{"compound": "Fe2WV", "system": "(110)-oriented slab, approximately 8 Å thick", "method": "WC", "density of states within about 0.2 eV of the Fermi level [states/eV per atom]": 1.061}
{"compound": "Zn5HgS6", "space_group": "P3m1", "system": "Cl_S (site 5 of 6), sublattice concentration 1/24", "method": "HSE06", "remark": "doubtful", "net spin moment of the cell [μB]": 0.000, "largest spin moment on one atom [μB]": 0.000}
{"compound": "Sc4ZnC2Bi (11-20) surface", "space_group": "P-6m2", "system": "8.4 Å thick film", "method": "PBEsol", "surface energy [J/m2]": 1.31}
{"compound": "Pt2SSe2Te", "space_group": "Cm", "system": "Sb_Te (site 2 of 2), 16.7% Sb substitution", "method": "MS0", "density of states within about 0.4 eV of the Fermi level [states/eV per atom]": 0.180}
{"compound": "Ru4Zr5Hf (110) surface", "space_group": "P4/mmm", "system": "6.9 Å thick film", "method": "PBEsol", "computed band gap [eV]": 0.00}
{"compound": "Au4Ta", "space_group": "I4/mmm", "method": "LDA", "density of states within about 0.4 eV of the Fermi level [states/eV per atom]": 0.439}
{"compound": "Al5Ti", "space_group": "Cmmm", "system": "V_Al^{×} (site 1 of 3), 36-atom host supercell", "method": "TM", "density of states within about 0.4 eV of the Fermi level [states/eV per atom]": 0.576}
{"compound": "CuAgBa2O4", "space_group": "P4/mmm", "method": "LDA", "bulk modulus [GPa]": 120}
{"compound": "PtCeSi (100) surface", "space_group": "I41md", "system": "10.2 Å thick film", "method": "r2SCAN", "density of states within about 0.2 eV of the Fermi level [states/eV per atom]": 2.003}
{"compound": "VScB4 (11-20) surface", "space_group": "P6/mmm", "system": "7.6 Å thick film", "method": "HSE12", "remark": "doubtful: it includes the strain energy of another functional's geometry", "surface energy [J/m2]": 3.50}
{"compound": "AlCuNiZr", "space_group": "F-43m", "method": "HSE06", "computed band gap [eV]": 0.00}
{"compound": "CuFeHf2 (110) surface", "space_group": "Fm-3m", "system": "4.5 Å thick film", "method": "HSE06", "work function [eV]": 3.97}
{"compound": "Ti4AuGa3", "space_group": "P4/mmm", "system": "Ge substituting for Ga (site 2 of 2), 1 in 12", "method": "PET-OMat-S (machine-learned potential)", "substitution energy [eV]": -0.05}
{"compound": "Ga2Ir2LaSr (11-20) surface", "space_group": "P-3m1", "system": "4.3 Å thick film", "method": "r2SCAN", "work function [eV]": 2.98}
{"compound": "Ti4FeNi", "space_group": "Cmmm", "system": "(100) surface, 8.4 Å film", "method": "HSE06", "density of states within about 0.2 eV of the Fermi level [states/eV per atom]": 0.525}
{"compound": "platinum(IV) sulfide", "space_group": "Pbca", "measured": "PtS2 (P-3m1): band gap = 0.95 eV (layer-type structure)", "method": "sX-LDA", "computed band gap [eV]": 1.70}
{"compound": "InSr2Ba", "space_group": "P4mm", "method": "HSE06", "density of states within about 0.4 eV of the Fermi level [states/eV per atom]": 0.754}
{"compound": "dimagnesium silicate", "space_group": "Cmc21", "system": "W_Si, sublattice concentration 1/10", "method": "r2SCAN", "remark": "doubtful: two programs disagree under PBEsol", "largest spin moment on one atom [μB]": 0.956}
{"compound": "Ir2LaGeSi", "space_group": "I4mm", "system": "Ir_Si^{×}, 25-atom simulation cell, with respect to the elemental phases", "method": "r²SCAN+SOC", "remark": "doubtful: it includes the strain energy of another functional's geometry", "defect formation energy [eV]": 1.76}
{"compound": "Ag4YMg6", "space_group": "P-6m2", "system": "Ca_Mg (4-fold site), sublattice concentration 1/18", "method": "SCAN", "remark": "doubtful: it includes the strain energy of another functional's geometry", "substitution energy [eV]": 0.37}
{"compound": "TaMg2N3", "space_group": "Cmc21", "method": "HSE06", "computed band gap [eV]": 4.22}
{"compound": "ZrNbMn2", "space_group": "Fm-3m", "system": "(110) surface, 4.4 Å film", "method": "r2SCAN", "density of states within about 0.2 eV of the Fermi level [states/eV per atom]": 0.886, "spin polarisation near the Fermi level [%]": -9.70, "largest spin moment on one atom [μB]": 3.167}
{"compound": "Sn4Au2Co", "space_group": "P-1", "method": "SevenNet-0 (machine-learned potential)", "volume [Å³/atom]": 22.4}
{"compound": "Pt7MnSi2 (100) surface", "space_group": "I4/mmm", "system": "3.9 Å thick film", "method": "r²SCAN+rVV10", "remark": "not the ground state", "density of states within about 0.2 eV of the Fermi level [states/eV per atom]": 0.397, "spin polarisation near the Fermi level [%]": -9.67, "largest spin moment on one atom [μB]": 4.290}